Relaxed structures from a DFT study of a C dangling bond (backed by three Si, a C adatom over a second-layer C) near the interface of SiO2 on the polar faces of 4H-SiC

They can include metastable forms and reference structures, such as a clean host or a free molecule. Learned potentials proposed many of the starting structures, and made any amorphous part.

A reaction's end (C91H9O64Si120, net moment 1 μB), relaxed in r2SCAN:
284
Lattice="11.0972 0 0 -0.4268 11.089 0 -0.8096 0.6209 25.9901" pbc="T T T"
C 4.061 4.633 0.5
C 4.933 1.631 0.639
C 3.17 7.621 0.622
C 7.961 1.039 0.731
C 0.972 5.298 0.723
C 6.158 6.86 0.695
C 8.275 9.025 0.695
C 10.85 0.108 0.758
C 1.885 2.379 0.753
C 10.013 3.049 0.78
C 7.033 3.887 0.773
C 9.183 6.064 0.808
C 0.182 8.285 0.797
C 5.305 9.812 0.776
C 2.318 10.557 0.751
Si 3.626 2.895 1.227
Si 2.753 5.85 1.166
Si 6.596 2.172 1.343
Si 5.738 5.127 1.289
Si 7.853 7.318 1.346
Si 4.877 8.081 1.328
Si 1.895 8.814 1.336
Si 7.033 10.318 1.266
Si 1.459 0.658 1.373
Si 0.605 3.576 1.378
Si 8.737 4.314 1.386
Si -0.226 6.581 1.43
Si 9.982 9.496 1.372
Si 4.034 11.039 1.354
Si 9.633 1.362 1.489
C 2.75 5.839 3.123
C 6.594 2.148 3.231
C 3.619 2.895 3.158
C 5.728 5.107 3.191
C 7.875 7.314 3.23
C 4.878 8.067 3.213
C 1.904 8.8 3.226
C 7.034 10.308 3.188
C 4.035 11.032 3.234
C 1.467 0.665 3.253
C 9.601 1.385 3.325
C 0.617 3.605 3.258
C 8.735 4.352 3.26
C -0.223 6.567 3.284
C 9.998 9.517 3.254
Si 3.184 1.174 3.849
Si 5.309 3.383 3.839
Si 2.338 4.121 3.818
Si 4.449 6.335 3.821
Si 1.494 7.067 3.848
Si 6.592 8.566 3.834
Si 6.171 0.426 3.857
Si 0.209 1.892 3.917
Si 8.298 2.629 3.889
Si 10.444 4.84 3.891
Si 7.438 5.59 3.853
Si 9.581 7.799 3.885
Si 3.606 9.302 3.858
Si 0.618 10.022 3.873
Si 8.726 10.749 3.896
C 5.312 3.377 5.742
C 2.337 4.119 5.733
C 7.442 5.591 5.747
C 4.454 6.336 5.728
C 1.488 7.068 5.746
C 6.592 8.559 5.736
C 6.17 0.416 5.751
C 3.183 1.167 5.751
C 0.199 1.894 5.793
C 8.296 2.629 5.771
C 10.44 4.845 5.772
C 9.583 7.802 5.769
C 3.607 9.298 5.753
C 0.621 10.025 5.767
C 8.724 10.755 5.779
Si 1.481 0.664 6.396
Si 9.579 1.397 6.394
Si 6.585 2.138 6.382
Si 3.61 2.887 6.38
Si 0.633 3.623 6.388
Si 8.726 4.357 6.381
Si 5.731 5.104 6.367
Si 2.759 5.839 6.379
Si -0.222 6.573 6.378
Si 7.867 7.32 6.37
Si 4.885 8.061 6.368
Si 1.906 8.793 6.384
Si 10.01 9.528 6.394
Si 7.014 10.275 6.391
Si 4.036 11.021 6.383
C 1.479 0.666 8.284
C 9.578 1.398 8.273
C 6.582 2.132 8.271
C 3.609 2.88 8.277
C 0.632 3.623 8.273
C 8.728 4.355 8.26
C 5.731 5.103 8.256
C 2.755 5.838 8.275
C -0.222 6.575 8.26
C 7.866 7.323 8.252
C 4.886 8.059 8.262
C 1.905 8.792 8.274
C 10.012 9.532 8.275
C 7.013 10.277 8.28
C 4.034 11.016 8.279
Si 7.872 0.913 8.917
Si 4.88 1.647 8.931
Si 1.906 2.396 8.921
Si 10.022 3.119 8.891
Si 7.007 3.86 8.872
Si 4.029 4.603 8.911
Si 1.05 5.343 8.916
Si 9.156 6.094 8.864
Si 6.163 6.827 8.896
Si 3.188 7.561 8.912
Si 0.196 8.297 8.9
Si 8.297 9.045 8.899
Si 5.308 9.779 8.917
Si 2.331 10.519 8.908
Si -0.662 11.262 8.902
C 7.005 3.851 10.741
C 9.154 6.093 10.73
C 7.876 0.917 10.826
C 1.904 2.402 10.824
C 10.023 3.117 10.778
C 4.029 4.602 10.807
C 1.047 5.339 10.825
C 6.164 6.826 10.79
C 3.192 7.563 10.817
C 0.193 8.29 10.79
C 8.296 9.048 10.786
C 5.309 9.779 10.822
C 2.327 10.52 10.797
C -0.662 11.267 10.788
C 4.875 1.642 10.854
Si 8.716 4.366 11.289
Si 1.473 0.67 11.405
Si 9.592 1.409 11.442
Si 6.594 2.154 11.446
Si 5.756 5.087 11.396
Si 2.762 5.837 11.447
Si -0.257 6.559 11.409
Si 7.881 7.306 11.396
Si 1.898 8.796 11.413
Si 10.013 9.537 11.391
Si 7.019 10.274 11.436
Si 3.601 2.894 11.488
Si 0.608 3.617 11.467
Si 4.9 8.055 11.465
Si 4.021 10.991 11.473
C 8.719 4.364 13.055
C 5.763 5.067 13.249
C 1.478 0.67 13.264
C 2.772 5.852 13.347
C -0.272 6.547 13.314
C 7.907 7.312 13.264
C 1.884 8.798 13.286
C 10.025 9.549 13.265
C 7.018 10.279 13.328
C 9.608 1.409 13.4
C 6.589 2.15 13.375
C 3.591 2.9 13.44
C 0.599 3.609 13.419
C 4.917 8.049 13.41
C 4.015 10.969 13.397
Si 8.322 2.701 13.842
Si 9.59 7.818 13.841
Si 10.347 4.825 13.908
Si 4.526 6.294 13.926
Si 1.44 7.081 13.895
Si 0.625 10.039 13.887
Si 8.736 10.752 13.921
Si 6.154 0.406 13.966
Si 3.165 1.139 13.957
Si 0.235 1.862 13.998
Si 5.336 3.413 13.963
Si 2.292 4.174 14.041
Si 7.441 5.604 14.005
Si 6.658 8.532 13.972
Si 3.557 9.209 14.035
C 8.724 4.316 14.727
H 1.318 7.177 15.339
O 9.534 7.944 15.489
O 0.677 10.204 15.536
O 6.058 0.42 15.583
O 2.961 1.023 15.59
O 5.473 3.627 15.596
O 4.691 6.16 15.56
O 6.986 8.596 15.607
O 8.752 10.525 15.559
O 0.427 1.645 15.659
O 2.14 4.4 15.66
O 3.325 8.941 15.654
Si 8.481 9.024 16.139
Si 1.541 0.537 16.225
O -0.212 5.564 16.311
H -0.663 6.423 16.365
Si 5.173 4.933 16.52
H 10.315 4.959 16.803
Si 6.223 0.743 17.143
H 10.391 1.687 17.068
Si 2.393 5.122 17.101
O 2.425 6.745 17.108
Si 3.081 8.23 17.112
O 7.446 1.787 17.302
O 3.895 4.612 17.468
O 6.287 5.292 17.635
O 4.884 1.446 17.739
O 8.772 8.969 17.702
O 4.549 8.171 17.779
O 1.233 11.502 17.826
O 10.009 1.505 17.939
O 6.089 10.404 17.871
O 2.101 9.103 18.067
O 1.512 4.537 18.332
Si 8.614 2.173 18.351
O 8.785 3.804 18.419
Si 5.583 9.058 18.631
O 8.98 6.493 18.67
Si 8.401 7.992 18.934
Si 1.493 10.324 18.941
O 6.791 8.059 19.033
Si 4.58 2.207 19.144
Si 5.898 5.032 19.227
O 3.02 2.584 19.311
O 5.521 3.472 19.397
Si 8.73 5.073 19.438
O 0.077 10.015 19.648
Si 1.905 3.687 19.664
H 4.867 5.927 19.74
O 8.164 1.53 19.77
O 4.861 9.535 19.981
O 7.261 5.21 20.093
O 0.554 2.971 20.214
O 2.522 10.671 20.165
O 5.009 1.146 20.279
O 9.057 8.585 20.271
O 9.827 4.851 20.596
Si 4.076 10.757 20.666
Si 10.093 9.702 20.809
O 2.44 4.659 20.88
Si 8.669 1.191 21.264
Si -0.5 3.599 21.287
O 9.242 10.999 21.27
O 9.535 2.482 21.739
O 1.054 6.716 21.747
O -0.24 9.041 22.077
O 7.353 0.943 22.197
Si 1.655 5.264 22.169
O 4.53 10.665 22.22
O 0.409 4.239 22.49
Si 0.191 7.649 22.753
Si 5.629 11.53 23.06
O 9.966 6.8 23.197
O 2.533 5.527 23.506
O 5.221 1.575 23.821
O 1.137 7.924 24.045
O 8.835 4.462 24.096
O 4.099 3.701 24.216
O 9.768 2.033 24.317
O 5.083 5.988 24.309
O 3.935 8.178 24.265
O 6.675 8.249 24.274
O 2.391 10.116 24.331
O 8.713 10.374 24.327
O 6.169 10.661 24.299
O 0.001 11.237 24.328
O 2.623 1.581 24.361
Si 9.592 5.879 24.467
Si 3.678 5.179 24.603
Si 4.076 2.205 24.744
Si 5.322 7.512 24.817
Si 2.441 8.56 24.763
Si 7.317 9.672 24.831
Si 1.501 11.318 24.899
Si 9.634 11.625 24.884
Si 8.799 3.123 25.042
O 7.445 2.142 25.321
O -0.092 5.666 25.281
O 8.549 6.765 25.349
H 0.993 3.012 25.648
H 6.255 4.496 25.668
H -0.648 8.859 25.692
H 4.464 10.443 25.673

A reaction's end (C91H9O64Si120, net moment 1 μB), relaxed in r2SCAN:
284
Lattice="11.0972 0 0 -0.4268 11.089 0 -0.8096 0.6209 25.9901" pbc="T T T"
C 4.061 4.627 0.497
C 4.929 1.628 0.648
C 3.173 7.618 0.619
C 7.962 1.032 0.73
C 0.974 5.293 0.722
C 6.16 6.855 0.693
C 8.278 9.016 0.699
C 10.85 0.104 0.755
C 1.887 2.375 0.754
C 10.015 3.044 0.778
C 7.035 3.881 0.77
C 9.185 6.057 0.812
C 0.184 8.281 0.795
C 5.303 9.809 0.782
C 2.317 10.552 0.752
Si 3.626 2.893 1.231
Si 2.756 5.846 1.164
Si 6.597 2.167 1.341
Si 5.74 5.122 1.286
Si 7.856 7.311 1.348
Si 4.88 8.077 1.327
Si 1.898 8.81 1.335
Si 7.035 10.312 1.265
Si 1.459 0.654 1.371
Si 0.607 3.572 1.377
Si 8.739 4.308 1.386
Si -0.223 6.577 1.429
Si 9.985 9.491 1.37
Si 4.033 11.035 1.358
Si 9.634 1.357 1.488
C 2.755 5.837 3.121
C 6.6 2.146 3.229
C 3.623 2.894 3.158
C 5.734 5.105 3.188
C 7.88 7.311 3.23
C 4.883 8.065 3.212
C 1.91 8.798 3.223
C 7.039 10.306 3.188
C 4.039 11.03 3.236
C 1.472 0.663 3.252
C 9.606 1.383 3.324
C 0.622 3.603 3.257
C 8.74 4.349 3.259
C -0.217 6.565 3.283
C 10.004 9.515 3.252
Si 3.189 1.173 3.848
Si 5.315 3.381 3.836
Si 2.343 4.12 3.817
Si 4.455 6.334 3.818
Si 1.501 7.066 3.845
Si 6.598 8.565 3.832
Si 6.176 0.425 3.855
Si 0.214 1.89 3.915
Si 8.303 2.627 3.888
Si 10.449 4.838 3.889
Si 7.443 5.587 3.851
Si 9.587 7.798 3.882
Si 3.611 9.301 3.857
Si 0.624 10.02 3.87
Si 8.732 10.747 3.893
C 6.178 0.418 5.749
C 3.192 1.169 5.749
C 5.321 3.377 5.738
C 2.346 4.12 5.732
C 7.45 5.591 5.745
C 4.463 6.337 5.724
C 1.498 7.069 5.742
C 6.6 8.561 5.733
C 0.208 1.893 5.79
C 8.305 2.629 5.77
C 10.448 4.845 5.769
C 9.592 7.803 5.765
C 3.615 9.3 5.751
C 0.63 10.025 5.763
C 8.734 10.755 5.776
Si 1.491 0.664 6.393
Si 9.588 1.397 6.392
Si 6.595 2.139 6.38
Si 3.621 2.888 6.378
Si 0.642 3.623 6.386
Si 8.735 4.358 6.378
Si 5.74 5.104 6.362
Si 2.769 5.84 6.374
Si -0.213 6.574 6.372
Si 7.876 7.322 6.364
Si 4.893 8.064 6.362
Si 1.915 8.794 6.381
Si 10.021 9.529 6.39
Si 7.023 10.277 6.388
Si 4.046 11.024 6.383
C 7.878 7.33 8.244
C 1.493 0.666 8.278
C 9.591 1.401 8.27
C 6.596 2.136 8.268
C 3.626 2.882 8.274
C 0.645 3.624 8.271
C 8.739 4.359 8.258
C 5.741 5.106 8.25
C 2.768 5.841 8.268
C -0.21 6.579 8.252
C 4.896 8.066 8.254
C 1.916 8.795 8.271
C 10.026 9.536 8.271
C 7.025 10.284 8.276
C 4.048 11.024 8.28
Si 7.885 0.92 8.916
Si 4.899 1.654 8.939
Si 1.925 2.395 8.912
Si 10.033 3.122 8.888
Si 7.018 3.863 8.867
Si 4.039 4.606 8.904
Si 1.063 5.347 8.906
Si 9.169 6.101 8.854
Si 6.171 6.835 8.88
Si 3.199 7.565 8.905
Si 0.208 8.298 8.897
Si 8.31 9.055 8.889
Si 5.321 9.786 8.913
Si 2.346 10.521 8.907
Si -0.647 11.265 8.899
C 7.012 3.862 10.736
C 9.165 6.108 10.719
C 7.894 0.927 10.821
C 1.933 2.397 10.808
C 10.037 3.121 10.776
C 4.036 4.607 10.803
C 1.064 5.343 10.809
C 6.171 6.84 10.768
C 3.204 7.568 10.809
C 0.207 8.29 10.789
C 8.312 9.066 10.774
C 5.325 9.788 10.818
C 2.349 10.521 10.794
C -0.642 11.271 10.784
C 4.906 1.655 10.875
Si 8.725 4.375 11.278
Si 1.496 0.669 11.401
Si 9.609 1.407 11.447
Si 0.642 3.613 11.434
Si 5.755 5.104 11.368
Si 2.772 5.847 11.441
Si -0.241 6.556 11.407
Si 7.886 7.334 11.359
Si 1.913 8.799 11.412
Si 10.031 9.543 11.389
Si 7.033 10.29 11.435
Si 6.635 2.166 11.474
Si 3.62 2.9 11.495
Si 4.909 8.067 11.454
Si 4.041 11 11.479
C 8.697 4.403 13.071
C 5.763 5.108 13.222
C 7.891 7.346 13.221
C 1.51 0.666 13.256
C 0.643 3.598 13.336
C 2.782 5.867 13.347
C -0.261 6.52 13.317
C 1.899 8.797 13.285
C 10.039 9.539 13.259
C 7.032 10.3 13.326
C 9.63 1.4 13.38
C 6.669 2.179 13.419
C 4.921 8.066 13.396
C 4.043 10.984 13.401
C 3.622 2.92 13.468
Si 7.481 5.613 13.791
Si 9.598 7.802 13.835
Si 10.331 4.743 13.872
Si 4.531 6.315 13.911
Si 1.437 7.083 13.897
Si 6.659 8.562 13.945
Si 0.639 10.037 13.878
Si 8.756 10.753 13.922
Si 6.185 0.439 13.979
Si 3.189 1.144 13.964
Si 0.257 1.861 13.976
Si 8.462 2.787 13.959
Si 5.389 3.43 13.961
Si 2.279 4.191 14.015
Si 3.569 9.225 14.03
C 9.505 3.768 15.285
H 7.54 5.59 15.273
H 1.286 7.167 15.344
O 4.763 6.166 15.542
O 9.52 7.913 15.466
O 0.697 10.189 15.526
O 6.062 0.453 15.596
O 2.987 1.009 15.596
O 0.461 1.63 15.632
O 5.583 3.658 15.589
O 1.955 4.493 15.63
O 6.979 8.57 15.58
O 3.341 8.945 15.65
O 8.756 10.495 15.559
Si 8.48 8.984 16.126
Si 1.553 0.526 16.21
Si 5.205 4.934 16.515
O 9.795 3.54 16.562
H -0.602 4.115 16.901
Si 2.41 5.132 17.063
O 2.458 6.746 17.092
Si 3.086 8.249 17.109
Si 6.218 0.756 17.162
H 10.371 1.644 17.348
O 7.451 1.784 17.35
O 3.875 4.534 17.358
O 6.24 5.314 17.692
O 8.747 8.895 17.693
O 4.881 1.461 17.769
O 4.541 8.184 17.794
O 1.217 11.494 17.816
O 6.079 10.405 17.86
O 2.086 9.099 18.06
O 9.962 1.401 18.186
O 1.474 4.582 18.273
Si 8.545 2.096 18.503
Si 5.572 9.078 18.644
O 8.61 3.694 18.798
O 8.894 6.427 18.762
Si 1.467 10.317 18.935
Si 8.371 7.957 18.952
O 6.763 8.075 19.07
Si 4.514 2.231 19.155
O 2.939 2.604 19.253
Si 5.804 5.076 19.279
O 5.422 3.516 19.433
Si 1.841 3.721 19.625
Si 8.598 5.074 19.629
O 0.052 10.006 19.638
H 4.723 5.96 19.701
O 8.017 1.339 19.84
O 4.841 9.585 19.977
O 0.451 3.076 20.148
O 7.107 5.303 20.219
O 2.485 10.662 20.169
O 4.908 1.195 20.324
O 9.048 8.571 20.271
Si 4.034 10.779 20.681
O 2.411 4.654 20.849
O 9.707 4.912 20.79
Si 10.087 9.68 20.813
Si 8.634 1.12 21.309
Si -0.564 3.613 21.311
O 9.245 10.961 21.331
O 9.498 2.446 21.697
O 1.038 6.679 21.749
O -0.22 9.017 22.065
Si 1.642 5.23 22.167
O 4.502 10.663 22.23
O 7.351 0.903 22.288
O 0.415 4.185 22.498
Si 0.196 7.63 22.754
Si 5.602 11.496 23.098
O 9.964 6.801 23.209
O 2.535 5.494 23.492
O 5.208 1.546 23.861
O 1.154 7.907 24.037
O 8.84 4.453 24.092
O 4.111 3.69 24.222
O 9.773 2.028 24.308
O 5.079 5.981 24.305
O 3.943 8.179 24.263
O 6.69 8.225 24.275
O 2.389 10.112 24.33
O 8.693 10.377 24.328
O 6.127 10.613 24.333
O -0.006 11.219 24.33
O 2.607 1.583 24.369
Si 9.593 5.871 24.47
Si 3.678 5.167 24.599
Si 4.062 2.198 24.759
Si 5.326 7.503 24.815
Si 2.448 8.556 24.76
Si 7.312 9.654 24.838
Si 1.494 11.311 24.9
Si 9.628 11.619 24.881
Si 8.803 3.115 25.04
O 7.453 2.127 25.32
O -0.088 5.657 25.281
O 8.55 6.752 25.355
H 0.997 3.01 25.648
H 6.259 4.49 25.665
H -0.645 8.854 25.69
H 4.46 10.44 25.681

A reaction's end (C91H9O64Si120, net moment 1 μB), relaxed in HSE06:
284
Lattice="11.0972 0 0 -0.4268 11.089 0 -0.8096 0.6209 25.9901" pbc="T T T"
C 4.059 4.635 0.508
C 3.169 7.626 0.634
C 7.967 1.049 0.74
C 4.937 1.635 0.656
C 0.971 5.302 0.731
C 6.156 6.864 0.708
C 8.273 9.034 0.707
C 10.853 0.115 0.777
C 1.889 2.382 0.771
C 10.016 3.054 0.801
C 7.034 3.892 0.786
C 9.186 6.07 0.814
C 0.184 8.292 0.814
C 5.308 9.819 0.789
C 2.32 10.563 0.771
Si 3.63 2.899 1.241
Si 2.753 5.853 1.179
Si 5.737 5.13 1.298
Si 4.878 8.087 1.339
Si 7.037 10.329 1.281
Si 1.462 0.663 1.392
Si 6.6 2.177 1.359
Si 0.61 3.581 1.396
Si 8.739 4.322 1.4
Si -0.224 6.586 1.445
Si 7.854 7.323 1.355
Si 1.897 8.82 1.353
Si 9.982 9.501 1.385
Si 4.038 11.045 1.37
Si 9.636 1.367 1.508
C 2.755 5.843 3.129
C 6.599 2.152 3.243
C 3.626 2.899 3.167
C 5.731 5.112 3.198
C 7.879 7.32 3.236
C 4.882 8.073 3.221
C 1.91 8.806 3.238
C 7.039 10.314 3.197
C 4.04 11.037 3.247
C 1.473 0.669 3.268
C 9.607 1.389 3.341
C 0.624 3.61 3.271
C 8.74 4.358 3.27
C -0.217 6.572 3.296
C 10.003 9.522 3.264
Si 5.315 3.388 3.847
Si 2.347 4.126 3.826
Si 4.453 6.341 3.827
Si 6.597 8.572 3.838
Si 6.176 0.43 3.866
Si 3.191 1.18 3.86
Si 0.216 1.896 3.926
Si 8.303 2.634 3.896
Si 10.45 4.844 3.897
Si 7.441 5.596 3.857
Si 1.503 7.072 3.855
Si 9.585 7.804 3.891
Si 3.612 9.308 3.869
Si 0.623 10.026 3.883
Si 8.731 10.751 3.904
C 5.321 3.382 5.745
C 2.351 4.125 5.735
C 7.448 5.596 5.747
C 4.462 6.343 5.73
C 1.502 7.072 5.748
C 6.598 8.566 5.737
C 6.178 0.419 5.757
C 3.193 1.174 5.76
C 0.208 1.897 5.797
C 8.304 2.633 5.774
C 10.449 4.849 5.773
C 9.591 7.807 5.771
C 3.616 9.304 5.761
C 0.629 10.028 5.774
C 8.731 10.755 5.782
Si 1.491 0.668 6.401
Si 9.586 1.397 6.388
Si 6.593 2.14 6.381
Si 3.622 2.893 6.387
Si 0.647 3.628 6.382
Si 8.734 4.362 6.375
Si 5.738 5.111 6.364
Si 2.772 5.843 6.383
Si -0.209 6.578 6.371
Si 7.872 7.327 6.365
Si 4.893 8.067 6.372
Si 1.916 8.797 6.388
Si 10.018 9.531 6.397
Si 7.022 10.278 6.397
Si 4.046 11.027 6.391
C 5.738 5.113 8.247
C -0.204 6.582 8.244
C 7.872 7.333 8.24
C 1.492 0.67 8.286
C 9.587 1.394 8.258
C 6.591 2.131 8.263
C 3.626 2.887 8.283
C 0.653 3.628 8.258
C 8.738 4.36 8.251
C 2.771 5.841 8.279
C 4.898 8.064 8.265
C 1.918 8.797 8.276
C 10.021 9.535 8.278
C 7.023 10.281 8.286
C 4.046 11.023 8.286
Si 7.004 3.861 8.848
Si 9.172 6.113 8.83
Si 7.883 0.921 8.914
Si 4.894 1.653 8.942
Si 1.924 2.4 8.918
Si 10.045 3.112 8.854
Si 4.048 4.609 8.921
Si 1.063 5.347 8.905
Si 6.174 6.831 8.894
Si 3.2 7.566 8.913
Si 0.208 8.3 8.897
Si 8.307 9.048 8.9
Si 5.318 9.784 8.921
Si 2.344 10.523 8.911
Si -0.651 11.266 8.899
C 10.055 3.103 10.716
C 6.997 3.852 10.702
C 9.174 6.119 10.678
C 7.889 0.926 10.82
C 1.927 2.406 10.816
C 4.056 4.61 10.826
C 1.063 5.342 10.807
C 6.178 6.831 10.79
C 3.205 7.567 10.816
C 0.206 8.293 10.785
C 8.307 9.048 10.791
C 5.32 9.783 10.825
C 2.342 10.522 10.796
C -0.651 11.273 10.783
C 4.894 1.651 10.87
Si 8.738 4.364 11.133
Si 1.488 0.674 11.396
Si 9.605 1.421 11.433
Si 0.624 3.616 11.435
Si 5.787 5.097 11.415
Si 2.773 5.841 11.441
Si -0.244 6.558 11.395
Si 7.897 7.3 11.39
Si 1.909 8.799 11.411
Si 10.027 9.543 11.382
Si 7.031 10.285 11.428
Si 6.618 2.166 11.459
Si 3.616 2.903 11.503
Si 4.911 8.057 11.463
Si 4.033 10.998 11.479
C 8.724 4.369 12.869
C 1.494 0.674 13.251
C 5.832 5.093 13.296
C 2.783 5.857 13.333
C -0.269 6.525 13.298
C 7.918 7.28 13.273
C 1.889 8.796 13.283
C 10.033 9.555 13.251
C 7.031 10.295 13.321
C 9.612 1.435 13.381
C 6.638 2.177 13.395
C 0.599 3.609 13.36
C 4.928 8.053 13.414
C 4.028 10.978 13.401
C 3.603 2.923 13.469
Si 10.259 4.759 13.826
Si 9.61 7.814 13.831
Si 8.398 2.834 13.859
Si 7.632 5.47 13.918
Si 4.533 6.288 13.926
Si 1.434 7.071 13.883
Si 6.679 8.55 13.914
Si 0.632 10.047 13.87
Si 8.752 10.78 13.897
Si 6.171 0.437 13.969
Si 3.172 1.147 13.96
Si 0.242 1.872 13.966
Si 5.37 3.426 13.983
Si 2.255 4.195 14.024
Si 3.559 9.214 14.034
C 8.899 4.234 15.082
H 1.287 7.147 15.331
O 9.545 7.966 15.47
O 0.663 10.214 15.515
O 8.751 10.549 15.539
O 6.041 0.439 15.586
O 2.952 1.016 15.588
O 0.433 1.662 15.625
O 5.519 3.651 15.616
O 1.939 4.501 15.628
O 4.613 6.133 15.567
O 7.013 8.585 15.586
O 3.308 8.925 15.648
O 7.194 6.051 15.675
H 7.04 7.018 15.864
Si 8.53 9.056 16.119
Si 1.52 0.545 16.205
H 7.893 5.654 16.227
Si 5.123 4.921 16.544
H 10.371 1.887 17.047
Si 6.172 0.774 17.147
Si 2.345 5.12 17.079
O 2.392 6.739 17.118
Si 3.041 8.229 17.105
O 7.418 1.774 17.32
O 3.804 4.512 17.392
O 4.853 1.518 17.738
O 8.737 8.961 17.689
O 6.109 5.301 17.772
O 4.505 8.177 17.783
O 1.197 11.488 17.806
O 10.001 1.643 17.904
O 5.987 10.431 17.878
O 2.058 9.098 18.055
O 1.442 4.571 18.307
Si 8.574 2.194 18.363
O 8.604 3.813 18.521
Si 5.515 9.084 18.642
O 8.851 6.489 18.702
Si 8.348 8.014 18.941
Si 1.444 10.316 18.926
O 6.742 8.112 19.031
Si 4.485 2.222 19.154
O 2.917 2.582 19.28
Si 5.765 5.045 19.361
O 5.383 3.491 19.516
Si 8.604 5.09 19.508
Si 1.822 3.705 19.635
O 0.027 10.014 19.632
O 8.181 1.46 19.754
H 4.728 5.937 19.873
O 4.791 9.529 19.997
O 0.462 3.021 20.184
O 7.144 5.253 20.188
O 2.456 10.648 20.167
O 4.909 1.137 20.263
O 9.015 8.604 20.268
O 9.721 4.872 20.648
Si 4.005 10.752 20.674
Si 10.07 9.697 20.813
O 2.387 4.65 20.856
Si 8.653 1.171 21.264
Si -0.569 3.62 21.29
O 9.237 10.991 21.309
O 9.492 2.479 21.74
O 1.048 6.705 21.761
O -0.25 9.017 22.061
O 7.321 0.927 22.174
Si 1.631 5.244 22.166
O 4.488 10.681 22.219
O 0.372 4.236 22.478
Si 0.193 7.643 22.762
Si 5.607 11.524 23.052
O 9.973 6.8 23.225
O 2.523 5.478 23.498
O 5.22 1.567 23.838
O 1.149 7.931 24.042
O 8.835 4.466 24.128
O 4.125 3.702 24.24
O 9.762 2.037 24.337
O 5.064 6 24.316
O 3.933 8.193 24.283
O 6.674 8.249 24.3
O 6.164 10.65 24.28
O 2.626 1.589 24.384
O 2.381 10.124 24.351
O 8.709 10.385 24.355
O 0 11.252 24.352
Si 9.595 5.882 24.492
Si 3.672 5.174 24.607
Si 4.082 2.206 24.761
Si 5.314 7.518 24.832
Si 2.439 8.57 24.776
Si 7.311 9.68 24.842
Si 1.499 11.329 24.921
Si 9.632 11.634 24.906
Si 8.8 3.125 25.069
O -0.094 5.674 25.31
O 7.451 2.145 25.355
O 8.556 6.766 25.373
H 0.997 3.011 25.667
H 6.255 4.5 25.682
H -0.644 8.867 25.71
H 4.47 10.451 25.687
